DFT results

| formula | space group | theory | result |
|---|---|---|---|
| Sn2(SO4)3 | P-1 | r²SCAN | theoretical gap slope with log volume 0.27 eV; theoretical least direct gap slope with log volume 0.12 eV |
| Pb2O3 | R-3, No. 148 | r²SCAN | theoretical gap slope with log volume 5.78 eV; theoretical least direct gap slope with log volume 5.55 eV |
| PbSO4 | Pnma | r²SCAN | theoretical gap slope with log volume -3.14 eV; theoretical least direct gap slope with log volume -3.03 eV |
| TeO2 | P-1, No. 2 | r²SCAN | theoretical gap slope with log volume 1.07 eV; theoretical least direct gap slope with log volume -0.43 eV |
| CuScGeSe3 | Cmcm, No. 63 | r²SCAN | theoretical gap slope with log volume 2.52 eV; theoretical least direct gap slope with log volume -1.63 eV |
| CuPdF4 | P21/c, No. 14 | r²SCAN | theoretical gap slope with log volume 1.90 eV; theoretical least direct gap slope with log volume 1.50 eV; log moment slope with log volume 0.21 |
| AuSbF6 | P-1, No. 2 | r²SCAN | theoretical gap slope with log volume 1.84 eV; theoretical least direct gap slope with log volume 1.50 eV |